Simulation summary

Calculations on HfZr2Pt3Zn3 intermetallic [Amm2] with rSCAN (remark: doubtful: it includes the strain energy of another functional's geometry) yield a formation energy referenced to the P-62m phases of ZrPtZn and HfPtZn of -0.064 meV per atom.